* indium gallium aluminum antimonide In$_{3}$GaAlSb$_{5}$ (R3m, #160), +4.5% shear deformation between [0001] and [1-100]: HSE12s+SOC (remark: doubtful: the gap is so narrow that the bands may be crossed or inverted) theoretical smallest direct gap 0.096 eV
* TaNbO$_{2}$Br$_{4}$I$_{2}$ (Cm, #8), [001] axis strained uniaxially by +0.8%: rVV10 lowest optical phonon at the zone centre (negative if imaginary) -88.94 cm⁻¹
* In2Ga2N3Sb (Pm): PET-OMat-S (machine-learned potential) shear modulus (Hill average) 37.84 GPa, Young's modulus (Hill average) 99.40 GPa, Poisson's ratio (Hill average) 0.314, longitudinal speed of sound in a polycrystal 4.707 km/s, transverse speed of sound in a polycrystal 2.453 km/s, elastic Debye temperature 314.2 K
* tantalum titanium germanide TaTiGe (Fmmm, #69): PET-MAD-S 1.6 (machine-learned potential) bulk modulus 155 GPa
* CdHfN2 (R-3m): SOGGA formation energy -0.79 eV per atom
* Cd$_{4}$ZnSe$_{2}$Te$_{3}$ (Imm2, #44): Stillinger-Weber (force field) (remark: without LO-TO splitting) highest zone-center phonon frequency 265 cm⁻¹
* β-beryllia, +4.5% strain along the [100] axis, no transverse cell relaxation: PBEsol static dielectric constant 7.4 [measured: unstrained BeO (P63mc): static permittivity 6.8 (ceramic)]
* iridium tungsten oxide IrW$_{3}$O$_{8}$ (Immm, #71): TM formation energy -1.57 eV per atom
* yttrium scandium aluminum nitride Y$_{2}$Sc$_{2}$AlN$_{5}$ (R3m, #160), [1-100] axis strained uniaxially by -1%: HSE06 mean transverse strain 0.260 %
* Mn2Fe4Al3Sn3 (Imm2): MACE-MPA-0 (machine-learned potential) formation energy -0.04 eV per atom
* zirconium selenide ZrSe (P-6m2, #187), at the lattice parameters of ZrTe: HISS lowest optical phonon at the zone centre (negative if imaginary) 138.2 cm⁻¹
* lithium tantalum niobium oxide Li$_{2}$TaNbO$_{4}$ (P-3m1, #164), superlattice, 2/2 stacking: PBEsol elastic Debye temperature 594.8 K
* CdGaSbS (R3m, #160), biaxial ε$_{∥}$ = -2.4%, (11-20) plane: PBEsol energy relative to the unstrained cell 11.77 meV/atom, mean in-plane stress, positive in tension -2.618 GPa
* BaCdPb (P63/mmc): HSE06 elastic constant C44 21.11 GPa, Poisson's ratio (Hill average) 0.195, longitudinal speed of sound in a polycrystal 2.857 km/s, transverse speed of sound in a polycrystal 1.758 km/s, elastic Debye temperature 175.0 K
* NaTaO2 (P63/mmc): LDA (remark: without LO-TO splitting) highest zone-center phonon frequency 675 cm⁻¹
* Cd$_{2}$SnPbGe$_{2}$P$_{2}$As$_{2}$ (P1, #1), biaxial ε$_{∥}$ = -1.6%, (100) plane: r2SCAN lattice constant a 6.416 Å, lattice constant b 6.445 Å, lattice constant c 6.544 Å, density 6.272 g/cm³, mean distance to the nearest neighbour 2.512 Å, shortest distance from P to its first shell of neighbours 2.419 Å
* tin germanide SnGe$_{3}$ (I-42d, #122): r2SCAN lattice constant a 5.911 Å, lattice constant c 11.76 Å, density 5.444 g/cm³, mean distance to the nearest neighbour 2.515 Å
* La2PdCu (Fm-3m): HSE06 density of states within about 0.2 eV of the Fermi level 0.721 states/eV per atom, shear modulus (Hill average) 18.67 GPa, Young's modulus (Hill average) 50.84 GPa, elastic constant C11 93.89 GPa, elastic constant C12 44.84 GPa, elastic constant C44 15.54 GPa
* molybdenum(III) fluoride (R-3c, #167): BLYP (remark: not the ground state; without LO-TO splitting) highest zone-center phonon frequency 533 cm⁻¹
* strontium ruthenium indium oxide Sr$_{2}$RuInO$_{6}$ (Fm-3m, #225), at the lattice parameters of Sr$_{2}$RuAlO$_{6}$: HSE06 largest spin moment on one atom 1.745 μB
* B$_{5}$As$_{2}$Sb$_{3}$ (Imm2, #44): r2SCAN hole mass (harmonic mean over directions) 0.218 m_e
* Sr2Hf3S8 (C2/m), at 2 GPa: r2SCAN longest distance from S to its first shell of neighbours 2.954 Å, change in volume -3.295 %
* Ca4ScGa5O13 (I-4): r2SCAN (remark: doubtful: the cells may differ in a second way, such as a distortion that only some of them made, so their differences needn't come from the stated change) static dielectric constant 8.1
* magnesium mercury sulfide MgHgS$_{2}$ (Pmn2$_{1}$, #31): HSE06 volume 22.6 Å³ per atom